First-principles data

Crystal, Space group, Case, Method, Remark, Result
interstitial-type N defect near the boundary of a SiO2 layer on Si3N4, -, "1.7 Å into the amorphous SiO2 from interface 1, bonded to 3 Si at charge +1, bonded to 2 Si at charge -3", TASK, one site in one model; shallow levels aren't counted; includes a wider rearrangement of the stack; the defect moves or rebonds away from this site; its depth differs with its charge, stable charge with the Fermi level at the VBM of amorphous Si3N4 0.00 e; stable charge with the Fermi level at the CBM of amorphous Si3N4 -3 e
"CH3CH2OH on the (0001) face of ruthenium precovered by 1,3-cyclohexadiene at 1.9 per nm²", -, "1.59 nm² cell, chd: 1,3-cyclohexadiene", r²SCAN+rVV10//rev-vdW-DF2, the same calculation in rev-vdW-DF2 missed its lab check on clean surfaces, adsorption energy (negative if bound) -0.67 eV
Ge DB backed by three O atoms near the Ge(001)/GeO2 interface, -, "3.7 Å into the amorphous GeO2 from interface 2, total charge 0, reaction: Ge-H + NH3 → Ge-NH2 + H2", r2SCAN, one path at one site in one model; the bonds that change differ from those named; the products have a lower arrangement; not checked against measurements, reaction energy (final less initial state) 0.29 eV
surface decomposition of CH2NH2* to CH2NH* + H* on the Al termination of Ni2Al3(10-11), -, -, rev-vdW-DF2, -, N-H distance in the transition state (breaking bond) 1.60 Å; magnitude of the transition state's imaginary frequency (rigid slab) 1172 cm-1; net Bader charge on the adsorbate in the transition state -1.59 e; zero-point correction to the forward barrier -0.24 eV
product complex of the gas-phase ligand exchange Pt(acac)2 + AlI3 → Pt(acac)I + Al(acac)I2, -, singlet; acac: acetylacetonate, PBE0-D3(BJ)//ωB97X-D3(BJ), not checked against measurements, enthalpy at 298 K relative to the separated reactants -212.5 kJ/mol
hydrogen-passivated Ge(100)-2×1 surface with one hydrogen atom on each dimer atom, -, "etch step (*Ge)2(*GeH)Ge(OH) + H2O(g) + NH3(g) → (*Ge)(*GeH)Ge(OH)2 + *GeH + NH3(g) (H2O breaking the Ge-Ge back bond, with NH3 as the proton's relay), 1.28 nm² cell", HSE06-D3(BJ)//r²SCAN+rVV10, "its k-points omit Γ, so the gap may be too wide", "lowest unoccupied level of the slab (after the step, with any gaseous product gone, relative to vacuum) -3.52 eV"
"perovskite SrTiO3:Ca,Hf (1 Ca_Sr + 1 Hf_Ti per 8 f.u.)", -, "one quasi-random cell, stress-free, space group P1, pseudocubic axes a ≤ b ≤ c, single domain at 0 K and fixed strain", LDA, "the same calculation in r2SCAN+rVV10 missed its lab check; the perovskite cell's tilts and polarity may come from its cation order; seems to include a switch that may be irreversible; the cell is polar, so this may be a frozen ferroelectric's response; omits the quantum motion that keeps real SrTiO3 non-polar", "permittivity between fields of ±1 MV/cm (along c) 181; polarization induced by 1 MV/cm (along c, in the stiffer sense) 11.79 μC/cm²; energy density stored at 1 MV/cm (along c, in the stiffer sense) 4.46 J/cm³; polarization induced by 1 MV/cm (along c, in the softer sense) 20.14 μC/cm²; energy density stored at 1 MV/cm (along c, in the softer sense) 6.18 J/cm³"
"Si(110), with one H on each top Si atom", -, "etch step (*Si)(*SiH)SiCl2 + Cl(g) → (*SiH)SiCl3 + *Si• (Cl• breaking the Si-Si back bond; once the site has reacted with 1 HCl), 1.25 nm² cell", r²SCAN+rVV10, other bonds change too, length of the new Si-Cl bond in the product 2.05 Å
"AlN (wurtzite), Mg content 8.33% and Si content 8.33% of cation sites", -, "(0001) film at -2% biaxial strain, one quasi-random Al40Mg4Si4N48 cell, lowest unconstrained path found for polarization reversal in 48 formula units", r2SCAN, not checked against measurements, switching barrier 85.8 meV per formula unit
the reaction Si2H6* → 2 SiH3* on Ru/Si-terminated CsCl-type RuSi(110) precovered with 7.2 Cl per nm², -, 0.97 nm² cell, rev-vdW-DF2, "this method missed its lab check on clean surfaces' barriers; the surface itself rearranges; the layer rearranges into a higher form than its reference, and a lower one may exist; any barrier to entering the layer is left out", energy of the transition state relative to the gas-phase reactant -1.11 eV
"SiO2 (amorphous, surface OH: 4.1 nm⁻²)", -, "band of the Si-O stretch of OH bonded to Si (the 2nd highest in wavenumber of 3 such; one mode per cell) at the reacting site after the step (O)2Hf(NEtMe)2* + H2O → (O)2Hf(NEtMe)(OH)* + HNEtMe (earlier: Hf(NEtMe)4 binds at O-H and loses NEtMe as HNEtMe, then the grafted group loses NEtMe as HNEtMe to another O-H), 1.5 nm² cell", r²SCAN+rVV10, "not checked against measurements; one small patch, and a learned potential made the glass; the product may have lower forms", "infrared intensity (per cell, field normal to the surface) 55 km/mol"
"H-covered Ir(111) at a coverage of 11.8 H atoms/nm², starting from the clean surface", -, "removal of one surface atom as IrH(g), 0.76 nm² cell", rev-vdW-DF2//r²SCAN+rVV10, not checked against measurements; an upper bound, "removal energy (at the easiest site found, with any ligands taken from the surface) 8.09 eV"
Mo3Al, Pm-3n, "He_i, under 1 bar of He, if no compound forms", r2SCAN, not checked against measurements, log10 of the solubility in He atoms per host atom (100 °C) -75.5; log10 of the solubility in He atoms per host atom (400 °C) -44.5; log10 of the solubility in He atoms per host atom (800 °C) -30.1
LiF(100), -, "ligand transfer F* + PCl3 → Cl* + PFCl2, which hands Cl to a top Li atom (originally bonded to 5 F), 1.18 nm² cell", RPBE//r²SCAN+rVV10, r2SCAN+rVV10 missed its lab check on barriers; the product has a lower form; the saddle covers only part of the step, "overall barrier (largest rise from any state to a later one, desorption included) 1.71 eV"
bare (001) surface of monoclinic HfO2, -, "F atom (in F4Mo; bonded to Mo, and to Hf of the surface) of reacted MoF6 (split into F4Mo (on Hf and O) and 2 × F (on Hf)), coverage 0.95 per nm²", r²SCAN+rVV10, "the surface is metastable, as it has a lower form; other products may be lower", bond length F-Mo 1.99 Å; bond length F-Hf (to the surface) 2.19 Å; height above the adsorbate-free surface's top heavy atom 1.0 Å
TS of the protolysis SiHClF2(g) + HF(g) → SiHF3(g) + HCl(g), -, singlet path, ωB97X-D3(BJ), -, H-Cl distance (forming bond) 1.68 Å; H-Cl Mayer bond order (forming bond) 0.36
substitutional Mo (Si site) at the (101) twin boundary of NiSi in the MnP structure, -, 0.99 solute atoms per nm², LAK + Landauer transport, the same calculation in r2SCAN missed its lab check on pure metals' clean boundaries; a lower structure may exist; may not be converged, specific resistance added to the clean boundary's 0.25 fΩ m²; specific resistance 2.00 fΩ m²; mean electron reflection probability 55.3 %; Landauer conductance per area 0.2761 ×10¹⁵ S/m²
TiN, Fm-3m, "adsorbed O* on the (100) facet, unreconstructed, with the step along [010], on the vicinal (501) surface with terraces 10.5 Å wide, one O per 8.4 Å of step", RPBE on rescaled PBEsol geometries, "the same calculation in r2SCAN+rVV10 missed its lab check; a single point with large forces left, so relaxing it would change the energy", "binding energy to the step (from its best terrace site to its best step site, positive if it gathers at steps) 1.17 eV; change in the step energy per length (on moving the O from the terrace to the step) -137 meV/Å; log10 of the ratio of its best step site's occupancy to its best terrace site's (dilute Boltzmann estimate at 25 °C) 19.8; log10 of the ratio of its best step site's occupancy to its best terrace site's (dilute Boltzmann estimate at 200 °C) 12.5; log10 of the ratio of its best step site's occupancy to its best terrace site's (dilute Boltzmann estimate at 400 °C) 8.8"
platinum on the silicon site near the Si4O5N2/silicon(001) interface, -, 3.4 Å into the Si from interface 1, TASK, one site in one model; one charge is only metastable, transition level above valence band of Si (+2/+1) -0.34 eV; transition level above valence band of Si (+1/0) -0.12 eV; transition level above valence band of Si (-1/-2) 1.10 eV
Al3Sc, Pm-3m, "L12 structure, under a constant hydrostatic pressure of 8 GPa, in tension along [100], other stresses relaxed, stress and strain counted from the hydrostatic state", r2SCAN, -, "transverse strain (perpendicular to the load and to [010], at 15% tensile strain) -2.5 %"
Pd4 cluster on Ag(111), -, "lowest form found, unreacted with the surface", r²SCAN+rVV10, this method missed its lab check; rests on an intact structure that is metastable against reacting with the surface; this method wrongly makes the bulk metal magnetic, energy per atom relative to the bulk metal 0.89 eV
cleavage of the Y–O bond by HF in water for the Y(OH)2(H2O)-OY(OH)2(H2O) cluster model of Y2O3, -, "3 further explicit waters, etchant at 1 mol/L, a path on which the metal first binds the new group", r²SCAN-D4/SMD//B3LYP-D4, "this method missed its lab check; includes the metal's uptake of water; the metal may hold too few waters; forms with a further bridge, which can be much lower, were left out", Gibbs energy of the product complex relative to the separated reactants (25 °C) -108.6 kJ/mol
ferroelectric Pca2_1 Hf0.5Zr0.5O2(001) film sandwiched between Ti-terminated TiN(111) electrodes under short-circuit conditions, -, "8 cation planes thick, ordered alloy, rock-salt TiN strained to fit the film, abrupt single-domain model, polarization counted from cubic fluorite, with Pt in place of the metal of the electrode's first plane at its top interface, polarized toward the top interface", r²SCAN+rVV10, not checked against measurements; an electrode reconstructed; the reference film became distorted at an interface, shift of the top interface's electron barrier from the unmodified interface's 2.45 eV
Rh(acac)(cod) adsorbed on Rh(100), -, "acac: acetylacetonate, cod: 1,5-cyclooctadiene", rev-vdW-DF2, "some starts fell apart, so it may be short-lived", zero-point energy change on adsorption -0.12 eV; net Bader charge on the adsorbate -0.36 e; work function change on adsorption (one adsorbate per 1.82 nm²) -1.16 eV; highest harmonic wavenumber of the adsorbate 3058 cm-1